First-principles data

crystal, system, method, remark, result
Ti-doped monoclinic HfO2 (P21/c) with 6.25% of cation sites substituted, "clamped to the polar phase's (001) plane at +2% biaxial strain, in its own lowest orientation, one quasi-random Hf30Ti2O64 cell", r2SCAN+rVV10, -, "Q_Bader(Ti), mean 2.35 e; Q_Bader(Hf), mean 2.72 e; Q_Bader(O), mean -1.35 e"
hydroxylated (010) face of beta-Ga2O3 bearing 5.8 terminal and 5.8 bridging OH groups per square nanometer, "adsorbed product of the step O-H* + HfCl4 → O-HfCl3* + HCl, coverage 0.73 per nm²", r2SCAN on r2SCAN+rVV10 geometries, the product may have lower forms, "vacuum level (VL) shift due to the adsorbate, referenced to the adsorbate-free surface 0.71 eV"
"CH3CH2CH2CH3/TiSi(210) adsorption system (Si-terminated surface, crystal axes chosen so that b < c < a)", -, rev-vdW-DF2, -, ΔZPE of adsorption 0.01 eV; net adsorbate charge (Bader partitioning of the electron density) -0.07 e; adsorption-induced work function change at a coverage of one adsorbate per 0.97 nm² -0.45 eV; upper end of the adsorbate's harmonic vibrational spectrum 3012 cm⁻¹
clean (111) surface of iridium, "surface Ir atom (bonded to 9 Ir, and to N of the adsorbate; 0.2 Å above the adsorbate-free surface's top heavy atom; one of 3 alike) beside intact adsorbed HfCp(NMe2)3, coverage 0.98 per nm²", RPBE ΔSCF on r2SCAN+rVV10 geometries, "its lab check passed, but had no case like this", binding energy Eb of the iridium 4f7/2 level with respect to the Fermi energy after calibration to one experimental line 60.62 eV; ΔBE(Ir 4f7/2) vs. the substrate peak -0.19 eV
CH3NCH on the Si/Ti-terminated C54 TiSi2(131) surface (a < b < c setting), -, rev-vdW-DF2, this method missed its lab check, E_f [CH4(g)/NH3(g)/H2(g) reference] 1.23 eV
(101)-oriented α-cristobalite SiO2 with a single-silanol surface concentration of 4.9 × 10¹⁴ cm⁻², "C atom (in C2H5F4W; bonded to 2 H, C and W) of the adsorbed product of the step O-WF5* + BEt3 → O-WEtF4* + BEt2F (earlier: WF6 binds at O-H and loses F as HF), coverage 0.61 per nm²", HSE06 ΔSCF on r2SCAN+rVV10 geometries, "its lab check passed, but had no case like this; the product may have lower forms", "C 1s core-level binding energy (CLBE, from the surface's pre-adsorption vacuum level, aligned to one measured peak) 290.14 eV"
F-covered amorphous HfO2 (6.7 F atoms/nm²), "reaction Hf* + F* + Zn(C2H5)2(g) → Hf(C2H5)* + ZnF(C2H5)(g) at a top Hf atom (originally bonded to 5 F and 1 O), 1.19 nm² cell", rev-vdW-DF2//r2SCAN+rVV10, "not checked against measurements; one patch of a glass that a learned potential made; the surface is metastable, as it has a lower form", energy of reaction for ligand uptake 1.02 eV
silicon-rich hydrogenated amorphous silicon nitride (SiN:H) with 13% H (modelled as Si52N56H16), "reaction Si-N + H2O → Si-OH + H-N of one molecule with one Si-N bond, at one 1.73 Å bond picked as typical, with the attacked Si bonded to 1 H, 2 N and 1 Si, and the leaving N to 3 Si at angles of 108° and 127° to the bond", r2SCAN+rVV10, not checked against measurements; the glass is a bond-switching model; other bonds change too, encounter complex energy relative to the infinitely separated molecule and glass -0.63 eV